Simulation summary

HSE predicts that substitutional indium on the aluminum site (In_{Al}) in sapphire (alumina) (charge +1, spin 1/2, about C1 symmetry, nucleus: Al with 6 O at 1.82 to 2.00 Å, 1.86 Å from the atom with the most spin) has a ²⁷Al quadrupolar coupling constant of -2.99 MHz, a η_EFG of 0.71, an atomic spin population (Voronoi partitioning) of -0.009 electrons, an atomic s spin population ρs (PAW sphere) of -0.003 electrons, an atomic p spin population ρp (PAW sphere) of -0.005 electrons and a d-orbital spin population in the atom's PAW sphere of -0.002 electrons.